{"compound": "low-k organosilicate glass (SiCOH) with a 1:1 CH3:Si ratio (Si22C22O33H66 supercell)", "system": "reaction Si-CH3 + NH3 → Si-NH2 + CH4 of one molecule with one Si-CH3 bond, one site picked for a low-lying product, d(Si–C) = 1.84 Å, attacked Si bound to 3 O + 1 C, leaving C to 3 H + 1 Si, ∠Si–C–X = 110°, 112°, 112°", "method": "r²SCAN on r²SCAN+rVV10 geometries", "remark": "the same calculation in r2SCAN+rVV10 missed its lab check on reaction energies; the glass is a bond-switching model", "ΔE_rxn (vs. free molecule + empty glass, by-product removed to the gas phase, negative = favourable) [eV]": -0.84}
{"compound": "perovskite KNbO3", "system": "(001) film at +2% biaxial strain, space group Amm2", "method": "G0W0@PBEsol on r²SCAN+rVV10 geometries", "remark": "not checked against measurements", "calculated bandgap [eV]": 3.9}
{"compound": "aqueous conversion of [WF6(H2O)] (capped trigonal prismatic, singlet) to [WF6] (octahedral, singlet)", "system": "any H2O consumed or released counted as liquid water", "method": "LC-ωPBE-D3(BJ)/SMD//B3LYP-D4 with no outer waters", "remark": "not checked against measurements", "standard Gibbs energy change at 25 °C [kJ/mol]": -15.3}
{"compound": "aluminum arsenide (AlAs)", "system": "interstitial B (B_i), net charge +1 e", "method": "r²SCAN + T-matrix", "remark": "not checked against measurements; the defect's scattering is probably a little low; a weak resonance can come from the cell's size", "resonance frequency for phonon scattering [THz]": 1.8}
{"compound": "a 4-layer stack of BN in Ab Ca Ab Bc stacking", "system": "sites lettered from the bottom, anions in capitals", "method": "optB86b-vdW", "remark": "not checked against measurements", "valence band maximum with respect to the top-surface vacuum level [eV]": -5.769, "CBM energy referenced to the top-surface vacuum level [eV]": -1.527}
{"compound": "the reaction CC(O)CHC(C)O* → CC(O)CHCO* + C* on Mo(111)", "method": "rev-vdW-DF2", "breaking C–C bond length in the transition state [Å]": 2.05, "ν‡ (magnitude of the imaginary frequency, fixed slab) [cm-1]": 362, "Bader charge on the adsorbate in the transition state (net) [e]": -3.65, "ΔZPE‡ (forward) [eV]": -0.09}
{"compound": "indium phosphide (InP)", "system": "Ga–vacancy pair moving on the In sublattice, path: the lowest for long-range travel, charge -3", "method": "HSE06", "E_mig [eV]": 2.31}
{"compound": "ferroelectric lithium tantalate", "space_group": "R3c", "system": "substitutional Cu impurity at the Li site (Cu_Li)", "method": "r²SCAN with HSE06 band edges", "remark": "less sure for a partly filled d or f shell; the carriers may be the host's own; a charge may not be stable; the host's gap is unsure; this method missed its lab check", "(4+/3+) CTL above the VBM [eV]": 0.54, "(4+/3+) CTL below the CBM [eV]": 4.90, "(3+/2+) CTL above the VBM [eV]": 0.69, "(3+/2+) CTL below the CBM [eV]": 4.75}
{"compound": "aqueous cleavage of the Si-O bond of Si(OH)2-O in the ring Si(OH)2O(SiH2O)3 (a cluster model of SiO2) by water (helped by H3PO4)", "system": "3 additional explicit H₂O, etchant at 1 mol L⁻¹, associative reaction path", "method": "ωB97M-V/SMD//B3LYP-D4", "remark": "this method missed its lab check", "ΔE_elec of the product complex vs. separated reactants [kJ/mol]": -37.8}
{"compound": "O vacancy with 2 N in place of 2 O beside it near the interface of amorphous Al2O3 on bixbyite In2O3(001)", "system": "0.0 Å past interface 1 into the bixbyite In2O3", "method": "HSE06", "remark": "one site in one model; the defect moves or rebonds away from this site", "net spin polarization N↑ − N↓ in charge state +1 [μ_B]": 1, "Hirshfeld spin population of the most spin-polarized atom, N, charge state +1 [μ_B]": 0.75}
{"compound": "reaction CHC* → CH* + C* on Si-terminated HfSi(210) (axes b < c < a)", "method": "harmonic transition-state theory on RPBE//rev-vdW-DF2", "remark": "the surface itself rearranges", "base-10 logarithm of the forward reaction rate constant in s⁻¹ at 200 °C": -5.2, "base-10 logarithm of the forward reaction rate constant in s⁻¹ at 300 °C": -2.0, "base-10 logarithm of the forward reaction rate constant in s⁻¹ at 400 °C": 0.3, "log10 kb (s⁻¹ per site, unit coverages) at 300 °C": 3.4}
{"compound": "the Σ21 (111) twist grain boundary in fcc Rh", "method": "r²SCAN", "min. Rh-Rh interatomic distance, d_min [Å]": 2.45}